CdAlSiAs$_3$ (I$\bar{4}$2d) was studied in HSEsol, where its calculated band-gap energy equals 1.8 eV.

Within DFT-r2SCAN, Ir$_3$Ga$_3$P$_4$ (Im$\bar{3}$m) is found to have a ρ$_{calc}$ of 9.93 g/cm3, an E$_{compound}$ − E$_{competing}$ phases of 254 meV per atom, a cohesive energy (E$_{coh}$) of 4.76 eV per atom and a DOS at E$_F$ of 0.17 per eV per atom.

Within DFT-r2SCAN, Li$_5$MgZnAs$_3$ (Cm) is found to have a ρ$_{calc}$ of 3.45 g/cm3, an E$_{compound}$ − E$_{competing}$ phases of 21 meV per atom and a cohesive energy (E$_{coh}$) of 2.73 eV per atom.

Rb4Ge2Sb2OS7I2 (P1) was studied in r²SCAN+rVV10, where its bulk modulus B$_0$ equals 16 GPa.

stannite-type Cu$_2$ZnSnSe$_4$ was studied in DFT-HSE06, where its formation enthalpy equals -0.5 eV per atom. In experiments on Cu2ZnSnSe4 (I-4), the formation enthalpy is -391.91 kJ/mol, or -0.50773 eV/atom (298 K, calorimetry from elements).

Within DFT-HSE06, Li$_2$PdC$_6$ (R$\bar{3}$m) is found to have a V/N of 16 Å^3/atom.

Within DFT-r2SCAN, NiCo2S4 (Fd-3m) is found to have a ρ$_{calc}$ of 5.04 g/cm3, an E$_{compound}$ − E$_{competing}$ phases of -1 meV per atom, a cohesive energy (E$_{coh}$) of 4.22 eV per atom and a DOS at E$_F$ of 0.43 per eV per atom.

Within perturbation theory (r²SCAN), Se$_2$S (C2) (temperature: 600, bands: hse06, carriers: holes, doping: 19) is found to have a high-frequency dielectric constant used as input to AMSET of 6.6.

CaCeP$_2$ (I4$_1$/amd) was studied in DFT-r2SCAN, where its ρ$_{calc}$ equals 4.09 g/cm3, its E$_{compound}$ − E$_{competing}$ phases equals 15 meV per atom and its cohesive energy (E$_{coh}$) equals 4.72 eV per atom.

Within r²SCAN+rVV10, HgGaSi$_5$As$_3$ (P1) is found to have a V/N of 22 Å^3/atom.

Within Boltzmann equation in r²SCAN, with Al's mass set to 121.8, AlSbO$_4$ (Cmmm) (temperature: 300, mass of: Al, mass: 121.8) is found to have a coherence fraction κ$_C$/(κ$_P$ + κ$_C$) at 300 K from r2SCAN BTE calculations with one element's mass modified of 0.67 %, a relative weight of four-phonon processes in the scattering of heat-conducting phonons at 300 K after changing the mass of one atomic species (r2SCAN Boltzmann transport) of 3.6 %, a mean free path Λ$_{50}$ at which the normalized cumulative κ$_{lat}$ reaches 0.5 (r²SCAN BTE, one element's mass modified, T = 300 K) of 66.9 nm, a κ$_L$ along a at 300 K (BTE, r2SCAN, one element's mass modified) of 25.31 W/(m·K), a r2SCAN lattice thermal conductivity κ$_{lat}$ in the b direction at 300 K from the Boltzmann transport equation with one element's mass altered of 39.82 W/(m·K) and a phonon thermal conductivity in the c direction at 300 K from the BTE with r2SCAN force constants and one element assigned a different mass of 46.51 W/(m·K).

Within DFT-r2SCAN, Pt2WO4 (C2/c) is found to have a V/N of 12 Å^3/atom.

ZnAl$_2$SiN$_4$ (Pmn2$_1$) was studied in DFT-HSE06, where its V/N equals 10 Å^3/atom.

Within linear response in r²SCAN, TaNb$_6$Al (R$\bar{3}$m) is found to have an electron-phonon coupling constant of 0.98.

CdSn$_3$GeTe$_3$Se$_2$ (P3m1) was studied in r²SCANh, where its calculated band-gap energy equals 0.5 eV.

Within DFT-HSE06, RbSr$_2$BiO$_5$ (Immm) is found to have a calculated band-gap energy of 2.8 eV.

The (010) surface of Ga4Te3Se3 (P1) was studied in r²SCAN+rVV10, where its E$_{surf}$ equals 0.5 J m-2.

Within r²SCAN+U+rVV10, VOF2 (Cmcm) is found to have a V/N of 12 Å^3/atom.

Within Boltzmann equation in r²SCAN+U, CoAlO$_3$ (R3c) (temperature: 300) is found to have an average lattice thermal conductivity at 300 K (r2SCAN+U) of 60.6 W/(m·K), a minimum over directions of the lattice thermal conductivity κ$_l$ at 300 K from Boltzmann transport using r2SCAN with a Hubbard U correction of 56.84 W/(m·K), a κ$_L$,max/κ$_L$,min at 300 K from the r²SCAN+U phonon BTE of 1.20, a mean relative phonon linewidth at 300 K (BTE, r2SCAN+U) of 0.39 % and an off-diagonal share of the phonon thermal conductivity at 300 K in an r2SCAN+U BTE calculation of 0.33 %.

AgCu3O2 (R-3m) (temperature: 600, bands: hse06, carriers: electrons, doping: 19) was studied in r²SCAN's bands fitted to HSE06's (with spin-orbit coupling), where its HSE06+SOC band gap of the bands used equals 1.82 eV.

Within r²SCAN+rVV10, SrSnO$_3$ (R$\bar{3}$) is found to have a formation enthalpy of -2.5 eV per atom.

Within DFT-r2SCAN, CoFe3S4 (I-42m) is found to have a V/N of 19 Å^3/atom.

Nb$_3$VO$_8$ (P$\bar{4}$m2) was studied in DFT-r2SCAN, where its V/N equals 12 Å^3/atom.

Ba$_7$Zn$_6$Hf$_4$O$_{21}$ (F$\bar{4}$3m) was studied in DFT-r2SCAN, where its bulk modulus B$_0$ equals 95 GPa.